Simulation summary

## V_O + F near the interface of amorphous Al2O3 on single-layer WSe2, 1.7 Å into the amorphous Al2O3 from interface 1
r2SCAN+rVV10 results
remark: one site in one model; not checked against measurements
binding energy (positive if bound) relative to interstitial F 4.1 Å into the amorphous Al2O3 (Fermi level at the VBM of monolayer WSe2): 3.82 eV
binding energy (positive if bound) relative to interstitial F 4.1 Å into the amorphous Al2O3 (Fermi level at mid-gap of monolayer WSe2): 2.41 eV
binding energy (positive if bound) relative to interstitial F 4.1 Å into the amorphous Al2O3 (Fermi level at the CBM of monolayer WSe2): 1.00 eV